When RhPtW6 (#123) is calculated with MACE-MPA-0 (machine-learned potential), the bulk modulus is 283 GPa. We ran PET-OMAD-S (machine-learned potential) on PdTe (#225) and found that its bulk modulus is 109 GPa. When NiCl2 (P21/c) (on the lattice of PdCl2) is calculated with rVV10, the bulk modulus is 14 GPa. As measured, unstrained NiCl2 (R-3m) has a bulk modulus of 25.3 GPa. When InFeRuNb (#216) is calculated with AM05, the bulk modulus is 223 GPa. When Pb3GaIr4La2 (#115) is calculated with PBEsol, the bulk modulus is 127 GPa. We ran PET-OMat-S (machine-learned potential) on CaCu4In2Sn (R-3m) and found that its bulk modulus is 54 GPa. When PtHgF6 (R-3) (on the lattice of NiHgF6) is calculated with r2SCAN, the bulk modulus is 84 GPa. We ran SevenNet-l3i5 (machine-learned potential) on Pb2Zr (#70) and found that its bulk modulus is 66 GPa. We ran r2SCAN on CuNi3 (#59) and found that its bulk modulus is 204 GPa. We ran PET-MAD-S 1.6+D3(BJ) (machine-learned potential) on PAt3 (R-3) (remark: doubtful: it relaxed to a cell whose proportions differ from the given one's by over 8%) and found that its bulk modulus is 8 GPa. We ran HSE06 on ReTa2 (#139) and found that its bulk modulus is 269 GPa. When Ni5Al7 (Amm2) is calculated with EAM (force field) (remark: doubtful: it relaxed to a cell whose proportions differ from the given one's by over 8%), the bulk modulus is 78 GPa. When Ga2NiHf6 (#189) is calculated with PET-OMat-S (machine-learned potential), the bulk modulus is 115 GPa. We ran r2SCAN on CoCu15 (P-6m2) and found that its bulk modulus is 160 GPa. When NbSe2 (#205) is calculated with rVV10, the bulk modulus is 95 GPa. Measurements on NbSe2 (P63/mmc) find a bulk modulus of 41 GPa. When TlPt6Cr (#123) is calculated with SevenNet-l3i5 (machine-learned potential), the bulk modulus is 220 GPa.